Computed values

compound & symmetry & theory & theoretical minimum direct band gap [eV] \\
\hline
AlGe₂N₃ & Pca2₁, orthorhombic & r²SCAN & 2.11 \\